First-principles data

melt-quenched amorphous InGaZnO4 (quench rate 270 K/ps), Ga atom (bonded to 4 O; 3.34 Å from the defect) at an O vacancy (charge +2; the missing O was bonded to 1 In, 1 Ga and 2 Zn; nearest metals In at 2.4 Å, Zn at 2.4 Å, Ga at 2.6 Å, Zn at 3.0 Å and Zn at 3.2 Å) / HSE06 on r²SCAN geometries (remark: such values missed their lab check; a learned potential made the glass) / quadrupole coupling C_Q of ⁷¹Ga: 27.9 MHz